| Crystal | Case | Functional | Remark | Magnitude of the electrostatic potential step across a lone α-In2Se3 layer on this lattice [V] |
|---|---|---|---|---|
| 3-layer stack of α-In2Se3 (fourfold side down) in AbBcA CbBaC AbBcA stacking | stacking notation starts at the bottom, capitals mark anions | r2SCAN+rVV10 | not checked against measurements | 1.364 |